Calculations on ordered MgGe0.5Si0.5As2 in No. 82 with evGW@r²SCAN yield a calculated band gap of 1.99 eV.